Calculations on the indium bismuth sulfide In3Bi3S8 in #166 with PET-OMAD-S (machine-learned potential) (remark: doubtful: it relaxed to a cell whose proportions differ from the given one's by over 8%) yield a formation energy from the elements of -0.41 eV per atom.